First-principles data

- primitive-mixed CuAu copper zinc tin sulphide: r2SCAN rms displacement along one axis at 298 K (Cu) 0.124 Å, rms displacement along one axis at 298 K (Zn) 0.106 Å, rms displacement along one axis at 298 K (Sn) 0.089 Å, rms displacement along one axis at 298 K (S) 0.094 Å
- zinc-blende ZnS (F-43m), holes: HSE06 + spin-orbit coupling Seebeck coefficient at 300 K (doping 1e+18 per cm³) 568 μV/K, Seebeck coefficient at 300 K (doping 1e+19 per cm³) 372 μV/K, Seebeck coefficient at 300 K (doping 1e+20 per cm³) 194 μV/K, Seebeck coefficient at 300 K (doping 1e+21 per cm³) 64 μV/K